First-principles data

Within HSE06 hybrid DFT, the Si(Hf)-Si(Hf) complex in monoclinic hafnium dioxide (charge +1, spin 1/2, about C1 symmetry, nucleus: Hf with 7 O at 2.01 to 2.27 Å, 2.27 Å from the atom with the most spin) (remark: the isotropic part lacks core polarization) is found to have a ¹⁷⁷Hf Fermi contact hyperfine interaction of -21.5 MHz and a ¹⁷⁷Hf anisotropic hyperfine parameter b (A∥ = a + 2b) of -1.01 MHz.